We ran AM05 on Bi_{Co} in Co-Sn compound CoSn₂ (I4/mcm, #140) (1 in 8) (remark: doubtful: it includes the strain energy of another functional's geometry) and found that its substitution energy is 3.2 eV. We ran GAM on Br_{S} (next to 3 Mg and 3 Pb) in Pb₃Mg₂S₃Se₂ (C2/m, #12) (1 in 9) (remark: doubtful: it relaxed to a cell whose proportions differ from the given one's by over 8%) and found that its substitution energy is 0.0 eV. When Zn_{Na} (site 1 of 2) in weberite GaNiNa₂F₇ (1 in 8) is calculated with N12 (remark: not the ground state; doubtful: it includes the strain energy of another functional's geometry), the substitution energy is 2.8 eV. We ran HSE06 hybrid DFT on Ag_{Ge} in Ge₂N₂O (Cm, #8) (1 in 12) and found that its substitution energy is 8.2 eV. When Ge substituting for Sn in antiperovskite Ca3SnO (Pm-3m) (1 in 8) is calculated with HSE06 hybrid DFT, the substitution energy is 0.4 eV. We ran MACE-MPA-0 (machine-learned potential) on Sn_{Pb} in PbK₂SeTe (P-1, #2) (1 in 6) and found that its substitution energy is 0.0 eV. We ran GGA-PBEsol on Sb substituting for Pt in PtTe2 (P-3m1) (1 in 9) (remark: doubtful: it relaxed to a cell whose proportions differ from the given one's by over 8%) and found that its substitution energy is 1.4 eV. We ran DFT-LDA on Ga_{Al} in AlSi₂O₆ (C222, #21) (1 in 4) (remark: doubtful: it includes the strain energy of another functional's geometry) and found that its substitution energy is 3.5 eV. We ran rVV10 on Fe_{Ta} (14-fold site) in Ta₂Se (tantalum selenide) (P4/nmm, #129) (1 in 16) and found that its substitution energy is 1.0 eV. When Bi substituting for Te (site 3 of 7) in CdHg4Zn2Te7 (Imm2) (1 in 14) is calculated with r2SCAN+D3(BJ)-ATM, the substitution energy is 1.6 eV. When Li substituting for Hg (site 2 of 3) in Hg3Zn3SeTe5 (Pm) (1 in 6) is calculated with GGA-PBEsol, the substitution energy is -0.8 eV. We ran DFT-LDA on Re_{Si} in tetragonal FeSi₂ (1 in 16) (remark: doubtful: it includes the strain energy of another functional's geometry) and found that its substitution energy is 2.1 eV. When In_{Zn} in LiNbO3-type TiZnO₃ (R3c, #161) (1 in 8) is calculated with SevenNet-0 (machine-learned potential), the substitution energy is 0.3 eV. We ran DFT-LDA on Lu_{Ti} in geikielite (TiMgO₃) (R-3, #148) (1 in 8) (remark: doubtful: it includes the strain energy of another functional's geometry) and found that its substitution energy is 2.5 eV. When Co_{Rh} in Y-Ir-Rh compound Y₂Ir₃Rh (R-3m, #166) (1 in 4) is calculated with DFT-LDA (remark: doubtful: it includes the strain energy of another functional's geometry), the substitution energy is 0.5 eV. When Si_{P} (next to 4 Ga) in Ga₂InP₂Sb (Imm2, #44) (1 in 10) is calculated with GGA-PBEsol, the substitution energy is 0.9 eV. We ran r2SCAN meta-GGA on Zr_{V} in Ta₂VMoC₂ (tantalum vanadium molybdenum carbide) (P3m1, #156) (1 in 4) and found that its substitution energy is 0.1 eV. When Pt_{Cu} in CaScCuSe₃ (calcium scandium copper selenide) (Cmcm, #63) (1 in 6) is calculated with DFT-LDA (remark: doubtful: it includes the strain energy of another functional's geometry), the substitution energy is 0.8 eV. When Se substituting for P in MnFe4B2P (Fmmm) (1 in 4) is calculated with GGA-PBEsol, the substitution energy is 2.2 eV. When Co_{Os} in PuOsB₄ (plutonium osmium boride) (Cmmm, #65) (1 in 4) is calculated with PET-OMat-S (machine-learned potential) (remark: not the ground state), the substitution energy is -0.1 eV. We ran HSE06 hybrid DFT on Re_{Nb} in Nb₃Te (niobium telluride) (Pm-3n, #223) (1 in 24) and found that its substitution energy is 1.4 eV. We ran r2SCAN meta-GGA on Se_{O} (site 1 of 9) in breyite (CaSiO₃) (1 in 36) (remark: doubtful: it includes the strain energy of another functional's geometry) and found that its substitution energy is 5.1 eV. When Cr_{Pt} in L10 MnPt (1 in 16) is calculated with mBEEF (remark: doubtful: it includes the strain energy of another functional's geometry), the substitution energy is 1.7 eV. When P_{C} in Ti₄Mg₂CN (P-3m1, #164) (1 in 4) is calculated with AM05 (remark: doubtful: it includes the strain energy of another functional's geometry), the substitution energy is 0.5 eV.